Computed values

Crystal	Case	Functional	Remark	Result
Si(100)(2×1) with two F atoms per dimer (one on each Si)	etch step (*Si)2(*SiF)SiF + HF(g) → (*Si)2SiF2 + *SiHF (HF breaking the Si-Si dimer bond; biaxially strained by +2%), simulation box with 1.23 nm² in-plane area	r2SCAN+rVV10	not checked against measurements	reactant adsorption energy (negative if bound) -0.35 eV; E$_{rxn}$ (product minus isolated reactants) -1.77 eV
amorphous SiO$_{2}$ with a surface OH concentration of 4.1 per nm²	reaction O-SiMe(OMe)2* + H2O → O-SiMe(OH)(OMe)* + MeOH (co-reactant's ligand exchange; following O-H* + SiMe(OMe)3 → O-SiMe(OMe)2* + MeOH; the grafted Si is bonded to one O of the surface), slab model with a 1.45 nm² lateral cell	r2SCAN+rVV10	not checked against measurements; one patch of a glass that a learned potential made	adsorption energy before reaction (negative if bound) -0.55 eV; E(separated products) − E(separated reactants) 0.19 eV; reaction energy from separated reactants to separated products, best site found -0.08 eV; ΔE$_{rxn}$ from the separated reactants to the adsorbed products, prior to desorption -0.27 eV; E$_{des}$ (product) 0.46 eV
β-Si$_{3}$N$_{4}$ (0001) surface with NH$_{2}$ and NH densities of 6.0 and 6.0 nm⁻², respectively	reaction N-H* + Ta(NtBu)(NEt2)3 → N-Ta(NtBu)(NEt2)2* + HNEt2 (first ligand exchange), slab model with a 1.50 nm² lateral cell	r2SCAN+rVV10	not checked against measurements	adsorption energy before reaction (negative if bound) -1.01 eV; E(separated products) − E(separated reactants) -0.63 eV; reaction energy from separated reactants to separated products, best site found -0.75 eV; ΔE$_{rxn}$ from the separated reactants to the adsorbed products, prior to desorption -0.20 eV
Ge(111) surface with each topmost Ge atom bonded to one H atom	etch step (*Ge)3GeH + NH3(g) → (*Ge)2GeH(NH2) + *GeH (NH3 breaking the Ge-Ge back bond), simulation box with 1.25 nm² in-plane area	HSE06-D3(BJ)//r2SCAN+rVV10 with a ωB97M-V cluster correction	not checked against measurements	reactant adsorption energy (negative if bound) -0.15 eV; E$_{rxn}$ (product minus isolated reactants) 1.22 eV
hydroxylated α-Al2O3(0001), with 15.3 bridging OH per nm²	reaction O-H* + SiMe3(OEt) → O-SiMe3* + EtOH (first ligand exchange), 1.37 nm² cell	rev-vdW-DF2//r2SCAN+rVV10	not checked against measurements	adsorption energy before reaction (negative if bound) -0.74 eV; E(separated products) − E(separated reactants) 1.51 eV; reaction energy from separated reactants to separated products, best site found 0.03 eV; ΔE$_{rxn}$ from the separated reactants to the adsorbed products, prior to desorption 0.80 eV; E$_{des}$ (product) 0.71 eV
stepped (0001) surface of 4H-SiC (bilayer step height), all other surface sites capped by H	reaction NH3(g) → NH2* + H* (dissociative adsorption; NH2 goes to the Si atom and H to the C atom) at an atom of a step's edge and a top atom bonded to it (bare C and bare Si), slab model with a 2.62 nm² lateral cell	ωB97M-V//r2SCAN+rVV10	not checked against measurements	adsorption energy before reaction (negative if bound) -1.90 eV; energy change on going from the separated reactants to the product -3.64 eV
Si (001) (clean, 2x1, top 3 layers Ge)	reaction Si2H6(g) → SiH3* + SiH3* (dissociative adsorption; the two halves go to the two atoms of one dimer) at whichever two nearby dimer atoms give the lowest path (bare Ge and bare Ge), slab model with a 2.36 nm² lateral cell	RPBE//r2SCAN+rVV10	not checked against measurements	adsorption energy before reaction (negative if bound) 0.23 eV; energy change on going from the separated reactants to the product -0.96 eV
hydroxylated ($\bar{1}$11) surface of monoclinic HfO$_{2}$, bearing 2.3 terminal and 2.3 bridging OH groups per square nanometre	reaction OH* + EtSH → SEt* + H2O (surface group's replacement), slab model with a 1.31 nm² lateral cell	RPBE//r2SCAN+rVV10	not checked against measurements	adsorption energy before reaction (negative if bound) -0.07 eV; E(separated products) − E(separated reactants) 0.41 eV; reaction energy from separated reactants to separated products, best site found 0.38 eV; ΔE$_{rxn}$ from the separated reactants to the adsorbed products, prior to desorption 0.00 eV; E$_{des}$ (product) 0.41 eV
clean GaN(0001)-2×2 with Ga adatoms	reaction HCl(g) → Cl* + H* (dissociative adsorption; Cl goes to the Ga adatom and H to the Ga rest atom) at an adatom and the nearest rest atom (bare Ga and bare Ga), 1.05 nm² cell	HSE06-D3(BJ)//r2SCAN+rVV10	not checked against measurements	adsorption energy before reaction (negative if bound) -0.27 eV; energy change on going from the separated reactants to the product -2.09 eV
diamond(111), with one H on each top C atom	reaction C-H* + Hf(NMe2)4 → C-Hf(NMe2)3* + HNMe2 (ligand exchange on a hydrogen-ended surface), slab model with a 0.88 nm² lateral cell	rev-vdW-DF2//r2SCAN+rVV10	not checked against measurements; crowded by its periodic images	adsorption energy before reaction (negative if bound) -0.63 eV
clean Si$_{0.25}$Ge$_{0.75}$(001)-(2×1) surface	reaction PH3(g) → PH2* + H* (dissociative adsorption) at the two atoms of one dimer (bare Si and bare Si), slab model with a 2.51 nm² lateral cell	r2SCAN+rVV10	not checked against measurements; one random arrangement of the alloy	adsorption energy before reaction (negative if bound) -1.29 eV; energy change on going from the separated reactants to the product -2.33 eV
otherwise H-covered AlN(0001)	reaction GaH(g) + NH2* → NH(GaH2)* (insertion in a surface bond) at a surface Al atom, H on three top atoms in four, a neighbouring Al bears H, 1.00 nm² cell	ωB97M-V//r2SCAN+rVV10	not checked against measurements; the surface rearranged as it relaxed	adsorption energy before reaction (negative if bound) -2.48 eV; energy change on going from the separated reactants to the product -1.93 eV
CuCl$_{2}$(001) surface	ligand transfer Cl* + HCOOH → HCOO* + HCl, which hands HCOO to a top Cu atom (originally bonded to 4 Cl), periodic surface cell, 1.67 nm² in area	RPBE//r2SCAN+rVV10	not checked against measurements; a lower magnetic state may exist; its electronic state is in doubt	adsorption energy before reaction (negative if bound) 0.09 eV; energy of reaction between the separated reactants and the separated products 1.06 eV; ΔE$_{rxn}$ (separated reactants → adsorbed products, before desorption) 1.10 eV; reaction energy of the product desorption step -0.04 eV